First-principles data

Task: estimate the r2SCAN+rVV10//rev-vdW-DF2 result for Rh(CH<sub>3</sub>)(PF<sub>3</sub>)<sub>2</sub>* → Rh(PF<sub>3</sub>)<sub>2</sub>* + CH<sub>3</sub>* on Rh(100) (remark: this method puts whole depositions too far uphill; a bond is so stretched that an adsorbate may be little more than its pieces; a ligand is bound by another atom than usual).
Answer: reaction energy for separately adsorbed reactants and products -0.24 eV

Q: What does RPBE//rev-vdW-DF2 give for CHCHCCHCCH(a) → CHCHCCHCC(a) + H(a) on the Ir(100) facet (remark: not checked against measurements)?
A: The reaction energy for separately adsorbed reactants and products is 0.23 eV.

Task: estimate the rev-vdW-DF2 result for the dissociation of Ru(cyclo[CCHCHCHCH])* into Ru* and cyclo[CCHCHCHCH]* on the Al/Ru-terminated RuAl(110) surface (remark: this method puts whole depositions too far uphill; an adsorbate's ring lies on the surface, and has nearly left its metal).
Answer: reaction energy for separately adsorbed reactants and products 0.96 eV

Q: What does RPBE//rev-vdW-DF2 give for the reaction Al(CH3)3* → Al(CH3)2* + CH3* on Al/Ni-terminated NiAl(110) precovered with 5.3 CH3 per nm² (0.94 nm² cell) (remark: this method puts whole depositions too far uphill)?
A: The reaction energy for separately adsorbed reactants and products is -0.29 eV.